First-principles data

- GeBiTe3 [P21/m], Si substituting for Bi, 25% Si: optB88-vdW D(E) averaged from about 0.4 eV below to about 0.4 eV above EF 0.615 states/eV per atom
- Ta2NbNi3Al6 [Cm], neutral Ni-on-Al antisite (site 1 of 6), 36-atom cell: DFT (r2SCAN) D(E) averaged from about 0.4 eV below to about 0.4 eV above EF 0.622 states/eV per atom
- La2Ir4Ge3Si [C222]: DFT (r2SCAN) D(E) averaged from about 0.4 eV below to about 0.4 eV above EF 0.496 states/eV per atom
- intermetallic La5Ag2Zn [I4/mcm], neutral Ag-site vacancy, 32-atom cell: hybrid DFT (HSE06) D(E) averaged from about 0.4 eV below to about 0.4 eV above EF 0.960 states/eV per atom
- BaAg2BSe4 [I-42m], substitutional C impurity at the B site, 1 in 4: v2-sregTM D(E) averaged from about 0.4 eV below to about 0.4 eV above EF 0.317 states/eV per atom
- Ta3B4 [Immm]: hybrid DFT (HSE06) D(E) averaged from about 0.4 eV below to about 0.4 eV above EF 0.229 states/eV per atom
- Ta3WS7Se [Cm]: OFR2 D(E) averaged from about 0.4 eV below to about 0.4 eV above EF 0.504 states/eV per atom
- intermetallic Ba2Al3 [P-1], neutral Al-site vacancy (site 2 of 2), 30-atom cell: DFT (PBEsol) D(E) averaged from about 0.4 eV below to about 0.4 eV above EF 0.643 states/eV per atom
- Nb2VO6 [P42/mnm], Ta substituting for V, 1 in 4: GAM (remark: not the ground state) D(E) averaged from about 0.4 eV below to about 0.4 eV above EF 0.503 states/eV per atom, spin polarisation of the electronic states near the Fermi level 9.35 %, M_tot per cell 6.322 μ_B, highest spin magnetic moment among all atomic sites 2.116 μ_B
- intermetallic Fe3CoPtNi3 [Fmmm], substitutional Cu impurity at the Ni site (site 1 of 3), 16.7% Cu: MS1 D(E) averaged from about 0.4 eV below to about 0.4 eV above EF 0.622 states/eV per atom, spin polarisation of the electronic states near the Fermi level -50.57 %, highest spin magnetic moment among all atomic sites 3.018 μ_B
- HfV8MoW2 [P3m1]: DFT (LDA) D(E) averaged from about 0.4 eV below to about 0.4 eV above EF 0.807 states/eV per atom
- iron dinitride (FeN2) [Pnnm]: rVV10 D(E) averaged from about 0.4 eV below to about 0.4 eV above EF 0.866 states/eV per atom, spin polarisation of the electronic states near the Fermi level -13.57 %, highest spin magnetic moment among all atomic sites 0.097 μ_B
- intermetallic Nb11ReAl4 [P1], middle pair: DFT (r2SCAN) D(E) averaged from about 0.4 eV below to about 0.4 eV above EF 1.042 states/eV per atom, pair binding energy (negative = bound) 0.001 eV
- Co3Ni4Al7 [Pm], neutral Co vacancy (site 2 of 3), 28-atom cell: hybrid DFT (HSE06) D(E) averaged from about 0.4 eV below to about 0.4 eV above EF 0.325 states/eV per atom
- InAlPSb [P3m1], neutral native Al interstitial, 36-atom cell: hybrid DFT (HSE06) D(E) averaged from about 0.4 eV below to about 0.4 eV above EF 0.190 states/eV per atom
- Zr4AuIn3 [P4/mmm], neutral Au-on-In antisite (site 1 of 2), 32-atom cell: rev-vdW-DF2 D(E) averaged from about 0.4 eV below to about 0.4 eV above EF 0.728 states/eV per atom
- LiBa5Nb4O15 (lithium barium niobium oxide) [R-3m], substitutional N impurity at the O site (site 1 of 3), 1 in 15: DFT (r2SCAN) D(E) averaged from about 0.4 eV below to about 0.4 eV above EF 0.000 states/eV per atom
- EuAgP (europium silver phosphide) [P63/mmc], neutral Eu-site vacancy, 24-atom cell: DFT (PBEsol) (remark: doubtful) D(E) averaged from about 0.4 eV below to about 0.4 eV above EF 2.399 states/eV per atom
- intermetallic Sc3PdNi2 [P4/mmm], substitutional Co impurity at the Ni site, 1 in 8: DFT (PBEsol) D(E) averaged from about 0.4 eV below to about 0.4 eV above EF 0.679 states/eV per atom
- La4InCl5 (lanthanum indium chloride) [C2/m], neutral La-site vacancy (next to 5 Cl and 1 In), 30-atom cell: r²SCAN+SOC D(E) averaged from about 0.4 eV below to about 0.4 eV above EF 0.534 states/eV per atom
- VPt3S8 (vanadium platinum sulfide) [P-3m1]: r²SCAN+D3(BJ) D(E) averaged from about 0.4 eV below to about 0.4 eV above EF 0.261 states/eV per atom, spin polarisation of the electronic states near the Fermi level 68.74 %, highest spin magnetic moment among all atomic sites 1.373 μ_B
- Hf2Zr2S5Te3 [P1], neutral Te antisite on the S site (site 4 of 5), 24-atom cell: vdW-DF3-opt2 D(E) averaged from about 0.4 eV below to about 0.4 eV above EF 0.203 states/eV per atom
- MgMnAu14 [P4/mmm]: DFT (r2SCAN) D(E) averaged from about 0.4 eV below to about 0.4 eV above EF 0.302 states/eV per atom, spin polarisation of the electronic states near the Fermi level -8.09 %, highest spin magnetic moment among all atomic sites 4.483 μ_B
- HfTi6Sn4 [R-3m], neutral Ti-on-Hf antisite, 44-atom cell: r²SCAN-L D(E) averaged from about 0.4 eV below to about 0.4 eV above EF 1.039 states/eV per atom
- rhombohedral LaCuO3, substitutional Cl impurity at the O site, 1 in 24: DFT (PBEsol) D(E) averaged from about 0.4 eV below to about 0.4 eV above EF 0.284 states/eV per atom
- intermetallic MgZrIrCo [F-43m], substitutional Pt impurity at the Co site, 1 in 8: HSEsol D(E) averaged from about 0.4 eV below to about 0.4 eV above EF 0.355 states/eV per atom, spin polarisation of the electronic states near the Fermi level 0.58 %, highest spin magnetic moment among all atomic sites 1.623 μ_B
- Ti5Nb3C4 (titanium niobium carbide) [Cm], neutral B interstitial, 24-atom cell: DFT (r2SCAN) D(E) averaged from about 0.4 eV below to about 0.4 eV above EF 0.513 states/eV per atom
- ZnCr2Te4 (zinc chromium telluride) [Fd-3m], neutral Zn antisite on the Cr site, 28-atom cell: DFT (r2SCAN) D(E) averaged from about 0.4 eV below to about 0.4 eV above EF 0.235 states/eV per atom, spin polarisation of the electronic states near the Fermi level 36.07 %, M_tot per cell 20.3 μ_B, highest spin magnetic moment among all atomic sites 3.273 μ_B
- intermetallic Mo3Pd13 [Amm2]: hybrid DFT (HSE06) D(E) averaged from about 0.4 eV below to about 0.4 eV above EF 0.565 states/eV per atom
- Sc8Si (scandium silicide) [I4/mmm]: MS-B86bl D(E) averaged from about 0.4 eV below to about 0.4 eV above EF 1.526 states/eV per atom
- BaRhPt2Ga4 [R-3m]: hybrid DFT (HSE06) D(E) averaged from about 0.4 eV below to about 0.4 eV above EF 0.343 states/eV per atom
- Sc8Te (scandium telluride) [P-62m], neutral B interstitial, 27-atom cell: DFT (r2SCAN) D(E) averaged from about 0.4 eV below to about 0.4 eV above EF 1.033 states/eV per atom